## LuCl3, 2D sheet
r2SCAN results
ionization potential (IP): 8.60 eV

## BaCdAs2O7 (P-1), +1.5% biaxial strain in the (001) plane
PBEsol results
maximum first-shell As–neighbour separation r_max: 1.792 Å
strain perpendicular to the (001) plane: -1.283 %

## BaPbZr2O6 (P4/mmm)
PBE results
remark: doubtful
hole conductivity effective mass (directional harmonic mean): 1.592 m_0

## Sr2CoWS6 (Fm-3m), at 2 GPa
LDA results
maximum local spin moment: 0.916 μB

## ordered Mo0.5W0.5S2, 2D sheet, strained +6% along both in-plane axes
GFN1-xTB (tight binding) results
remark: without LO-TO splitting
highest optical phonon frequency at Γ: 391 1/cm

## ordered SnS0.5Se1.5 (P3m1)
LDA results
mean density of states in a window of roughly ±0.2 eV centred on E_F: 0.426 states/eV per atom

## ordered Sn0.5Si0.5O2 (P2), (001) plane strained biaxially by +2%, remaining dimensions unchanged
rigid-ion Morse (force field) results
ΔE vs. the undeformed cell: 1.150 meV atom⁻¹
average in-plane stress (σ_xx + σ_yy)/2 (tensile > 0): 0.535 GPa

## Ti3VO8 (Cm)
mBJ results
maximum local spin moment: 0.896 μB

## TiSi2C3 (I-4m2)
LDA results
remark: doubtful
electron band mass: 0.31 m_0

## Si2CO6 (C2)
PBE results
hole conductivity effective mass (directional harmonic mean): 2.736 m_0

## Mn2PtPd (P4/mmm)
PET-OMat-S (machine-learned potential) results
remark: not the ground state
wavenumber of the lowest-lying optical phonon at the Brillouin zone centre (negative if imaginary): 108.1 1/cm

## CuAu-ordered GaAlAs2 (P-4m2), +3% uniaxial strain along [100], other dimensions held
r2SCAN+D4 results
hole conductivity effective mass (directional harmonic mean): 0.189 m_0
ΔE vs. the undeformed cell: 8.844 meV atom⁻¹
σ (uniaxial, tension positive): 4.078 GPa

## tetragonal ZrO2, at 3 GPa
PBEsol results
calculated smallest direct gap: 4.102 eV
experimental value: ZrO2 (tetragonal, P42/nmc): smallest direct gap 5.87 eV (film, nanostructure, 5 nm layers in Al2O3 nanolaminate, Al2O3 absorption subtracted, optical transmission and reflection)

## Pb2RuNbO6 (P4/mmm)
LDA results
magnetic moment: 0.05 μ_B/atom

## NaBaHfBiO6 (F-43m)
SevenNet-0 (machine-learned potential) results
mean atomic volume: 14.8 Å³ per atom

## Pb6S5Se (C2/m)
r2SCAN results
formation energy: -0.67 eV per atom

## ordered CGe0.5Si0.5 (C2/m), at 1.5 GPa
PBE results
mean density of states in a window of roughly ±0.2 eV centred on E_F: 0.157 states/eV per atom

## Hf6S10TeSe, 2D sheet
HSE06 results
electron affinity: 4.80 eV

## YGaAl2O6 (R32), R32 ordering, 100% unlike pairs
PBE results
formation energy: -2.70 eV per atom

## CaCr2PAs (P3m1), at 4 GPa
PBE results
calculated band gap E_g: 0.00 eV

## BiSbSeTe2 (Cm), -2.4% uniaxial strain parallel to [100]
r2SCAN+D3(BJ) results
calculated smallest direct gap: 0.300 eV

## Ca3CS (Pm-3m)
LDA results
formation energy: -0.70 eV per atom

## Sr2TiSnO6 (Pmm2), at 7.5 GPa
PBEsol results
mean atomic volume: 12.1 Å³ per atom

## MoSeTe (P63mc)
rev-vdW-DF2 results
hole conductivity effective mass (directional harmonic mean): 1.159 m_0
polycrystalline shear modulus in the Voigt-Reuss-Hill approximation: 33.69 GPa
VRH Young's modulus: 81.22 GPa
c11: 149.8 GPa
c12: 35.51 GPa